DFT results

KYGeSe4 (P21)
functional: r2SCAN+rVV10
effective mass of electrons: 1.20 m₀

nickel hexachlorostannate (NiSnCl6) (P-31c)
functional: r2SCAN+U+rVV10
effective mass of electrons: 2.00 m₀